1. HNO3 (space group Cm): the Bethe-Salpeter equation for an X-ray absorption spectrum (on r2SCAN's bands) Bethe–Salpeter N 1s photoabsorption cross section at the lowest-energy peak 7.28 Mb
2. (NO)(PF6) (space group No. 146): the Bethe-Salpeter equation for an X-ray absorption spectrum (on r2SCAN's bands) Bethe–Salpeter N 1s photoabsorption cross section at the lowest-energy peak 17.3 Mb
3. LiBeAl3(NO2)F13 (space group No. 160): the Bethe-Salpeter equation for an X-ray absorption spectrum (on r2SCAN's bands) Bethe–Salpeter N 1s photoabsorption cross section at the lowest-energy peak 15.54 Mb
4. SiC2N2O6F6 (space group No. 164): the Bethe-Salpeter equation for an X-ray absorption spectrum (on r2SCAN's bands) Bethe–Salpeter N 1s photoabsorption cross section at the lowest-energy peak 17.31 Mb
5. CaAl3(NO2)F12 (space group No. 12): the Bethe-Salpeter equation for an X-ray absorption spectrum (on r2SCAN's bands) Bethe–Salpeter N 1s photoabsorption cross section at the lowest-energy peak 15.51 Mb
6. ZnAlNOF6 (space group No. 143): the Bethe-Salpeter equation for an X-ray absorption spectrum (on r2SCAN's bands) Bethe–Salpeter N 1s photoabsorption cross section at the lowest-energy peak 17.19 Mb